DFT results

formula & theory & shortest C–Pt bond length between adsorbate and surface [Å] & largest Pt-C bond length inside the adsorbate [Å] & longest intra-adsorbate C-C bond length [Å] \\
\hline
Pt(MeCp)(CH3)3 adsorbed on Pt(111) & rev-vdW-DF2 & 2.13 & 2.40 & 1.51 \\